Within r²SCAN, HfZrAuCu [Cmm2] is found to have a DOS near EF (about ±0.4 eV) of 0.506 states/eV per atom and a highest Γ-point phonon frequency of the simulation cell of 205.1 cm-1.